* reduced-density amorphous InGaZnO₄ (ρ = 5.24 g cm⁻³), Ga atom (bonded to 5 O at 1.84 to 2.21 Å), non-defective cell, melt-quench realization 1: DFT-r2SCAN (remark: such values missed their lab check; a learned potential made the glass) ⁷¹Ga quadrupole coupling constant (C_Q) -17.2 MHz, electric field gradient asymmetry parameter 0.74